{"compound": "gas-phase dissociation ScEtCl2⁻ (rearranged) → ScCl2⁻ + C2H5", "method": "ωB97M-V//ωB97X-D3(BJ)", "remark": "not checked against measurements", "dissociation energy at 0 K [eV]": 2.49}